compound; method; remark; binding energy of the free neutral atom to the sheet (positive if bound) [eV]
single Ni atom adsorbed on a free-standing buckled antimonene monolayer; HSE; not checked against measurements; 2.64
arsenic adatom on a free-standing trigonal-prismatic (2H) WS2 monolayer; rev-vdW-DF2; not checked against measurements; 0.46
nitrogen adatom on a single layer of GaS in vacuum, with no substrate; r²SCAN+rVV10; "the same atoms are lower as another defect; not checked against measurements"; 1.32
zirconium adatom on a free-standing trigonal-prismatic (2H) MoTe2 monolayer; rev-vdW-DF2; "the same atoms are lower as another defect; not checked against measurements"; 2.26